{"formula": "CaSc5V3", "sg": "P4/nmm", "xc": "r²SCAN", "magnetization M [μB/atom]": 0.0}
{"formula": "MgCoO3", "sg": "Fddd", "xc": "r²SCAN+U", "magnetization M [μB/atom]": 0.0}
{"formula": "NiGe4", "sg": "I4/mmm", "xc": "r²SCAN", "magnetization M [μB/atom]": 0.0}
{"formula": "Bi2NiSiS6", "sg": "Pnma", "xc": "r²SCAN+rVV10", "magnetization M [μB/atom]": 0.0}
{"formula": "SnV2O5", "sg": "P21/c", "xc": "r²SCAN+U+rVV10", "magnetization M [μB/atom]": 0.0}
{"formula": "AuInHfF6", "sg": "P-42m", "xc": "r²SCAN", "magnetization M [μB/atom]": 0.0}
{"formula": "BaGa5Si3", "sg": "Pmm2", "xc": "r²SCAN", "magnetization M [μB/atom]": 0.0}
{"formula": "CoHfSnO6", "sg": "P212121", "xc": "r²SCAN+U+rVV10", "magnetization M [μB/atom]": 0.0}
{"formula": "Nb2SeS2", "sg": "P21/c", "xc": "r²SCAN+rVV10", "magnetization M [μB/atom]": 0.0}
{"formula": "Y2Co2Se5", "sg": "Immm", "xc": "r²SCAN+rVV10", "magnetization M [μB/atom]": 0.0}
{"formula": "BiScIrO6", "sg": "R3", "xc": "HSE", "magnetization M [μB/atom]": 0.0}
{"formula": "PtSb2S4", "sg": "Pnma", "xc": "r²SCAN+rVV10", "magnetization M [μB/atom]": 0.0}
{"formula": "Ge2TaSe4", "sg": "P-3m1", "xc": "r²SCAN+rVV10", "remark": "the magnetic order is undecided", "magnetization M [μB/atom]": 0.1}
{"formula": "Sc2AsP", "sg": "R-3m", "xc": "r²SCAN", "magnetization M [μB/atom]": 0.0}
{"formula": "In2GePo", "sg": "I-42d", "xc": "r²SCAN+rVV10", "magnetization M [μB/atom]": 0.0}
{"formula": "Ni2GeTe5", "sg": "R3m", "xc": "r²SCAN+rVV10", "magnetization M [μB/atom]": 0.0}
{"formula": "Li5PS4Cl2", "sg": "Amm2", "xc": "r²SCAN", "magnetization M [μB/atom]": 0.0}
{"formula": "V3Fe3Sn4", "sg": "P4/mmm", "xc": "r²SCAN", "magnetization M [μB/atom]": 0.7}
{"formula": "CrRuSbO7", "sg": "P2/c", "xc": "r²SCAN+U+rVV10", "remark": "the magnetic order is undecided", "magnetization M [μB/atom]": 0.2}
{"formula": "BiPtAlSe4", "sg": "I4/mcm", "xc": "r²SCAN+rVV10", "magnetization M [μB/atom]": 0.0}
{"formula": "CrTa9Nb2S6", "sg": "Pma2", "xc": "vdW-DF3-opt2", "magnetization M [μB/atom]": 0.0}
{"formula": "Cr2SnBi4", "sg": "P21/m", "xc": "r²SCAN+rVV10", "magnetization M [μB/atom]": 0.0}
{"formula": "Th2CoNi9", "sg": "Immm", "xc": "r²SCAN", "magnetization M [μB/atom]": 0.3}
{"formula": "MoAgAsS", "sg": "R3m", "xc": "r²SCAN+rVV10", "magnetization M [μB/atom]": 0.0}